Computed values

Task: estimate the r²SCAN+rVV10 result for V_{Cu}⁰ in CuCd₂AlTe₄ (I4̄2m) (Cu-rich chemical potentials).
Answer: energy of formation 0.4 eV

Task: estimate the r2SCAN result for a neutral O vacancy in Bi3TaO7 (P-1) (O-rich).
Answer: energy of formation 3.4 eV

Task: estimate the r²SCAN+U result for Vac_{Ti}⁰ in Ti₂VO₄ (Fdd2) (Ti-rich chemical potentials).
Answer: energy of formation 2.7 eV

Q: What does r2SCAN give for V_{Ca}⁰ in CaCd₂ (Imma) (Ca-rich chemical potentials)?
A: The energy of formation is 2.3 eV.

Task: estimate the r2SCAN result for V_{Cu}⁰ in Cu₂InAlSeS₃ (P1) (Cu-rich chemical potentials).
Answer: energy of formation 0.6 eV

Task: estimate the HSE06 result for V_{O}⁰ in tetragonal SrMoO₄ (O-rich chemical potentials).
Answer: energy of formation 5.0 eV

Task: estimate the r²SCAN+rVV10 result for V_{Mg}⁰ in Mg₄Te₃Se (P4̄m2) (Mg-rich chemical potentials).
Answer: energy of formation 4.4 eV

Q: What does r2SCAN give for V_{O}⁰ in Mg₂ZnO₃ (P3̄m1) (O-rich chemical potentials)?
A: The energy of formation is 5.7 eV.

Task: estimate the r2SCAN result for V_{O}⁰ in BiMoO₄ (Cmcm) (O-rich chemical potentials).
Answer: energy of formation 4.2 eV

Q: What does r2SCAN give for V_{Si}⁰ in Pd₇InSi₂ (I4/mmm) (Si-rich chemical potentials)?
A: The energy of formation is 2.6 eV.

Task: estimate the r2SCAN result for a neutral Mn vacancy in MnRuAs2 (Pmc21) (Mn-rich).
Answer: energy of formation 1.2 eV

Task: estimate the r2SCAN result for V_{Mo}⁰ in GdMo₅O₈ (P2₁/c) (Mo-rich chemical potentials).
Answer: energy of formation 2.0 eV

Q: What does r²SCAN+rVV10 give for V_{Pt}⁰ in Ba₄Pt (P2/m) (Pt-rich chemical potentials)?
A: The energy of formation is 2.1 eV.

Task: estimate the r2SCAN result for V_{Se}⁰ in SrCu₂GeSe₄ (Ama2) (Se-rich chemical potentials).
Answer: energy of formation 1.8 eV

Q: What does r2SCAN give for a neutral Ta vacancy in Ba3MgTa2O9 (P-3m1) (Ta-rich)?
A: The energy of formation is 15.2 eV.

Q: What does r2SCAN give for a neutral N vacancy in Zn2TaN3 (Cmc21) (N-rich)?
A: The energy of formation is 3.4 eV.